DFT results

compound, case, method, remark, "transition-state energy relative to that on the clean surface, both referenced to the gas phase [eV]"
Ir(acac)(CO)2* → Ir(CH3C(O)CC(CH3)O)(CO)2* + H* on Ir(111) with 5.6 preadsorbed NH per nm², "1.61 nm² cell, acac: acetylacetonate", rev-vdW-DF2, "this method missed its lab check on clean surfaces' barriers; the layer has a lower arrangement that the search missed; the barrier may be far too high, as the path may not begin at the reactant's lowest pose; the layer rearranges into a higher form than its reference, and a lower one may exist; the search may have missed a lower arrangement of the layer; it binds differently on the clean surface", 0.85